First-principles data

Formula	Case	Functional	Remark	min E_seg vs. substitutional solute in bulk TiSi2 (E_seg < 0: segregation favored) [eV]
Mo substitution for Si at the (113) TB of C54 TiSi2	A = 0.72 nm² per solute, unit cell set with c > b > a	RPBE	not checked against measurements	-1.76